DFT results

[DFT (r2SCAN)] H_O-doped Zn₂SnO₄ (P₄₁₂₂) at 1.56% O-site occupancy, 7.7×10²⁰ cm⁻³, q = 0 dopants repeated periodically, site bonded to 3 Zn and 1 Sn, r2SCAN lattice constants of the undoped host, site point group 1, spin-orbit omitted (remark: not checked against measurements): band velocity relative to the undoped band's (corrected for the array's band folding, at the Fermi surface) = 0.84, spectral weight kept by the unfolded band (at the Fermi surface) = 86 %, share of the band on H (at the Fermi surface) = 0.6 %, share of the band on the replaced atom before doping (at the Fermi surface) = 0.8 %
[DFT (r2SCAN)] MgZnO₂ (space group 26, Pmc2₁) with an Si concentration of 6.6×10²⁰ cm⁻³ on Zn sites (3.12% of them), ordered alloy phase, periodic dopants in the neutral charge state, undoped r2SCAN lattice vectors, spin-orbit effects omitted (remark: not checked against measurements): band velocity relative to the undoped band's (corrected for the array's band folding, at the Fermi surface) = 1, spectral weight kept by the unfolded band (at the Fermi surface) = 95 %, share of the band on Si (at the Fermi surface) = 0.5 %, share of the band on the replaced atom before doping (at the Fermi surface) = 1.0 %